| Crystal | Space group | System | Functional | Remark | Result |
|---|---|---|---|---|---|
| CoSi2 | Fm-3m | fluorite structure, (110)[001] shear, other stress components relaxed | PBEsol | past the first instability in r2SCAN | true shear stress (at 31.5% shear strain) 20.0 GPa; true shear stress (at 33.2% shear strain) 20.1 GPa; true shear stress (at 35% shear strain) 20.0 GPa; true shear stress (at 38.5% shear strain) -6.00 GPa |
| AuAl2 | Fm-3m | fluorite structure, (001)[110] shear, other stress components relaxed | r2SCAN | past the first instability in r2SCAN | true shear stress (at 14% shear strain) 7.92 GPa; true shear stress (at 17.5% shear strain) 9.78 GPa; true shear stress (at 21% shear strain) 11.6 GPa; true shear stress (at 22.8% shear strain) 12.3 GPa; true shear stress (at 24.5% shear strain) 12.4 GPa; true shear stress (at 26.2% shear strain) 12.1 GPa |
| HfS2 | P-3m1 | 1T polytype, shear on the (0001) plane along [2-1-10], all other stress components relaxed | optB88-vdW | the indices depend on the axes' setting, which may be turned 180° about c from the usual one | true shear stress (at 1.4% shear strain) 0.13 GPa; true shear stress (at 3.5% shear strain) 0.30 GPa; true shear stress (at 5.2% shear strain) 0.42 GPa; true shear stress (at 6.1% shear strain) 0.45 GPa; true shear stress (at 7% shear strain) 0.48 GPa; true shear stress (at 8.7% shear strain) 0.50 GPa |
| AlN | F-43m | in shear on (111) along [11-2], other stresses relaxed | PBEsol | - | true shear stress (at 21% shear strain) 8.80 GPa; true shear stress (at 24.5% shear strain) 9.38 GPa; true shear stress (at 28% shear strain) 9.89 GPa; true shear stress (at 31.5% shear strain) 10.3 GPa; true shear stress (at 35% shear strain) 10.5 GPa; true shear stress (at 36.8% shear strain) 10.4 GPa |